Within LC-ωPBE-D3(BJ)/SMD//B3LYP-D4 with no outer waters, the aqueous conversion of [Ca(C5H7O2)(OH)(H2O)3] (distorted octahedral, singlet, ligand bound by 2 carbonyl O) to [Ca(C5H7O2)(OH)(H2O)2] (trigonal bipyramidal, singlet, ligand bound by 2 carbonyl O) (balanced by liquid water; ligand, in any protonation state: acetylacetonate) (remark: not checked against measurements) is found to have a ΔG⦵ at 25 °C of 14.7 kJ/mol. Within rev-vdW-DF2, the band of the bend of CH bonded to two C and Ru (the 2nd highest in wavenumber of 5 such; 2 modes per cell) at the reacting site after the step RuCp2 → C10H9Ru* + H* (RuCp2 dissociates at a C-H bond of a ring) on Ru(0001), with a quarter layer of O in hcp hollows (2×2) (1.0 nm² cell) (remark: not checked against measurements; the product may have lower forms) is found to have an IR intensity per cell with the field normal to the surface of 0.2 km/mol. Within HSE06 ΔSCF on r2SCAN+rVV10 geometries, a surface Zn atom (bonded to 4 O, and to F of the adsorbate; 1.2 Å below the adsorbate-free surface's top heavy atom) beside intact adsorbed BF3 on hydroxylated w-ZnO(0001) with a bridging OH coverage of 5.6 nm⁻² (coverage 0.92 per nm²) (remark: its lab check passed, but had no case like this; the slab has an unscreened polarization field; the slab's own field lowers the top's lines by roughly 0.2 eV against the substrate's; a bond of the surface opens) is found to have a ΔBE(Zn 2p3/2) vs. the substrate peak of 0.55 eV. Within r2SCAN+rVV10//rev-vdW-DF2, *SiH₃CH₃ decomposition to *CH₃ + *SiH₃ over the Si-terminated (110) facet of Mo₃Si already covered by 8.9 Cl adatoms per nm² (1.35 nm² cell) (remark: the same calculation in rev-vdW-DF2 missed its lab check on clean surfaces' barriers; the layer rearranges into a higher form than its reference, and a lower one may exist; it binds differently on the clean surface) is found to have a change in transition-state energy from the clean surface, with both energies relative to the gas of 3.38 eV. the TiO₂-terminated (001) face of tetragonal SrTiO₃, bare to begin with, after each of 7.4 O per nm² is replaced by 2 F (1.21 nm² cell) was studied in r2SCAN+rVV10 (remark: a rebuilt layer, which a real surface needn't reach; the slab may be too thin), where its mean Bader partial charge of newly added fluorine bonded to 1 strontium and 1 titanium equals -0.73 e, its mean r_F–Sr for added F bound to 1 Sr and 1 Ti equals 2.444 Å and its ⟨d_F–Ti⟩ for added F with 1 Sr and 1 Ti neighbors equals 1.889 Å. Within HSE, near-interface V_Ga, fully strained (pseudomorphic) Al₀.₅Ga₀.₅N on GaN(0001) (6.2 Å into the GaN from interface 1, the Ga face, (0001), of GaN against Al0.5Ga0.5N, at a site bonded to 4 N) (remark: one site in one model; the defect moves or rebonds away from this site; this method missed its lab check) is found to have a 14N isotropic hyperfine interaction at the main spin-bearing atom, charge state +4 of 62.3 MHz. An ordered monolayer of the alcohol C8H18O (R-OH → RO* + ½ H2, R = octyl) on Mo(110) (clean surface) (3.58 molecules per nm², 1 per cell) was studied in optB88-vdW on rev-vdW-DF2 geometries (remark: not checked against measurements; noisy by about 0.05 eV), where its work function of the bare surface equals 4.85 eV. gaseous AsH2(NiPr2) (name: (diisopropylamino)arsine) was studied in ωB97M-V//ωB97X-D3(BJ) (remark: the ion is at best metastable), where its N 2p component of the MO hosting the attached electron after geometry relaxation of the anion equals 56 %, its As 4p component of the MO hosting the attached electron after geometry relaxation of the anion equals 26 %, its H 1s component of the MO hosting the attached electron after geometry relaxation of the anion equals 7 %, its C 2p component of the MO hosting the attached electron after geometry relaxation of the anion equals 4 % and its rms radius of the added electron's orbital at the anion equilibrium geometry equals 2.2 Å. nitrogen on the silicon site near the HfO₂/silicon(001) interface (8.2 Å into the Si from interface 2, the lower (001) face of Si against HfO2) was studied in TASK (remark: one site in one model; the same calculation in HSE06 missed its lab check), where its Fermi energy relative to the Si VBM at which charge states +1 and 0 are equally stable equals 0.15 eV and its Fermi energy relative to the Si VBM at which charge states 0 and -1 are equally stable equals 0.80 eV. A Zn atom (bonded to 4 O; 3.79 Å from the defect) at interstitial H (charge -1; as H on metal; nearest metals Zn at 1.7 Å, Ga at 1.8 Å, Zn at 2.2 Å, Zn at 3.0 Å and Zn at 3.1 Å) in a-Ga-Zn-O (cation ratio Ga:Zn = 1:5) was studied in HSE06 on r2SCAN geometries (remark: such values missed their lab check; a learned potential made the glass; usually not the lowest form at this charge), where its nuclear quadrupole coupling constant C_Q of ⁶⁷Zn equals -15.4 MHz. Within r2SCAN+rVV10, the reaction Ge-Se + HCl → Ge-Cl + H-Se of one molecule with one Ge-Se bond in GeSe₂ in the amorphous state (at one 2.44 Å bond picked for a low transition state, with the attacked Ge bonded to 2 Se, and the leaving Se to 2 Ge at an angle of 94° to the bond) (remark: a learned potential made the glass) is found to have a ZPE correction to the energy of the unreacted molecule next to the bond (relative to the free gas and bare glass) of 0.03 eV. antipolar orthorhombic (Pbca) ZrO2 (clamped to the polar phase's (101) plane at -3% biaxial strain, in its own lowest orientation) was studied in r2SCAN+rVV10, where its effective coordination number of zirconium equals 6.8, its mean bond length at Zr sites equals 2.129 Å, its effective coordination number of oxygen equals 3.4 and its mean bond length at O sites equals 2.127 Å.